substitutional Ta on the W site in amorphous W2N, mean over sites / PBEsol on r2SCAN geometries (remark: not checked against measurements; a learned potential made the glass; sites were chosen for an easy hop of the host's atom) / Eb(solute–V_W), neighbouring pair, positive for attraction: 0.12 eV / activation energy of the vacancy hop relative to that of W itself (difference in barriers minus vacancy binding): -0.63 eV
Cu on W's site in amorphous W2C, mean over sites / RPBE on r2SCAN geometries (remark: not checked against measurements; a learned potential made the glass; only 2 sites gave a value; sites were chosen for an easy hop of the host's atom) / Eb(solute–V_W), neighbouring pair, positive for attraction: -0.36 eV / activation energy of the vacancy hop relative to that of W itself (difference in barriers minus vacancy binding): 0.01 eV
Al on W's site in amorphous W50Si20N30, mean over sites / RPBE on r2SCAN geometries (remark: not checked against measurements; a learned potential made the glass; some hops differ from the host atom's; only 2 sites gave a value; sites were chosen for an easy hop of the host's atom) / Eb(solute–V_W), neighbouring pair, positive for attraction: 0.32 eV / activation energy of the vacancy hop relative to that of W itself (difference in barriers minus vacancy binding): -1.25 eV
Mo on W's site in amorphous Ru46W28N26, mean over sites / RPBE on r2SCAN geometries (remark: not checked against measurements; a learned potential made the glass; only 2 sites gave a value; sites were chosen for an easy hop of the host's atom) / Eb(solute–V_W), neighbouring pair, positive for attraction: -0.05 eV / Em (hop into adjacent W vacancy): 1.10 eV / activation energy of the vacancy hop relative to that of W itself (difference in barriers minus vacancy binding): -0.16 eV
substitutional Rh on the W site in amorphous W64B20N16, mean over sites / PBEsol on r2SCAN geometries (remark: not checked against measurements; a learned potential made the glass; sites were chosen for an easy hop of the host's atom) / Eb(solute–V_W), neighbouring pair, positive for attraction: 0.06 eV / Em (hop into adjacent W vacancy): 0.59 eV / activation energy of the vacancy hop relative to that of W itself (difference in barriers minus vacancy binding): -0.21 eV
substitutional Mo on the W site in amorphous WN, mean over sites / r2SCAN (remark: not checked against measurements; a learned potential made the glass; sites were chosen for an easy hop of the host's atom) / Eb(solute–V_W), neighbouring pair, positive for attraction: -0.17 eV / Em (hop into adjacent W vacancy): 1.08 eV / activation energy of the vacancy hop relative to that of W itself (difference in barriers minus vacancy binding): 0.04 eV
substitutional Re on the W site in amorphous W2N, mean over sites / r2SCAN (remark: not checked against measurements; a learned potential made the glass; sites were chosen for an easy hop of the host's atom) / Eb(solute–V_W), neighbouring pair, positive for attraction: 0.09 eV / Em (hop into adjacent W vacancy): 1.97 eV / activation energy of the vacancy hop relative to that of W itself (difference in barriers minus vacancy binding): 0.20 eV
substitutional V on the W site in amorphous W2N, mean over sites / r2SCAN (remark: not checked against measurements; a learned potential made the glass; sites were chosen for an easy hop of the host's atom) / Eb(solute–V_W), neighbouring pair, positive for attraction: -0.11 eV / Em (hop into adjacent W vacancy): 1.13 eV / activation energy of the vacancy hop relative to that of W itself (difference in barriers minus vacancy binding): -0.45 eV
substitutional Au on the W site in amorphous W4N, mean over sites / PBEsol on r2SCAN geometries (remark: not checked against measurements; a learned potential made the glass; only 2 sites gave a value; sites were chosen for an easy hop of the host's atom) / Eb(solute–V_W), neighbouring pair, positive for attraction: 0.45 eV / Em (hop into adjacent W vacancy): 0.48 eV / activation energy of the vacancy hop relative to that of W itself (difference in barriers minus vacancy binding): -0.81 eV
Mo on W's site in amorphous WSi2, mean over sites / RPBE on r2SCAN geometries (remark: not checked against measurements; a learned potential made the glass; sites were chosen for an easy hop of the host's atom) / Eb(solute–V_W), neighbouring pair, positive for attraction: 0.02 eV / Em (hop into adjacent W vacancy): 2.09 eV / activation energy of the vacancy hop relative to that of W itself (difference in barriers minus vacancy binding): -0.16 eV
Rh on W's site in amorphous W4N, mean over sites / RPBE on r2SCAN geometries (remark: not checked against measurements; a learned potential made the glass; some hops differ from the host atom's; sites were chosen for an easy hop of the host's atom) / Eb(solute–V_W), neighbouring pair, positive for attraction: 0.10 eV / activation energy of the vacancy hop relative to that of W itself (difference in barriers minus vacancy binding): -0.23 eV
substitutional Ir on the W site in amorphous W4N, mean over sites / RPBE on r2SCAN geometries (remark: not checked against measurements; a learned potential made the glass; sites were chosen for an easy hop of the host's atom) / Eb(solute–V_W), neighbouring pair, positive for attraction: 0.10 eV / activation energy of the vacancy hop relative to that of W itself (difference in barriers minus vacancy binding): 0.00 eV
substitutional Y on the W site in amorphous WN, mean over sites / RPBE on r2SCAN geometries (remark: not checked against measurements; a learned potential made the glass; sites were chosen for an easy hop of the host's atom) / Eb(solute–V_W), neighbouring pair, positive for attraction: 0.21 eV
substitutional Ag on the W site in amorphous W2N, mean over sites / RPBE on r2SCAN geometries (remark: not checked against measurements; a learned potential made the glass; sites were chosen for an easy hop of the host's atom) / Eb(solute–V_W), neighbouring pair, positive for attraction: 0.17 eV
substitutional Mg on the W site in amorphous W2C, mean over sites / PBEsol on r2SCAN geometries (remark: not checked against measurements; a learned potential made the glass; only 2 sites gave a value; sites were chosen for an easy hop of the host's atom) / Eb(solute–V_W), neighbouring pair, positive for attraction: -0.07 eV
substitutional In on the W site in amorphous WN, mean over sites / r2SCAN (remark: not checked against measurements; a learned potential made the glass; only 1 site gave a value; sites were chosen for an easy hop of the host's atom) / Eb(solute–V_W), neighbouring pair, positive for attraction: 0.60 eV / activation energy of the vacancy hop relative to that of W itself (difference in barriers minus vacancy binding): -1.94 eV